formula & symmetry & functional & atomic volume [Å^3/atom] \\
\hline
La2NiS & R-3m, no. 166 & r²SCAN+rVV10 & 25.5 \\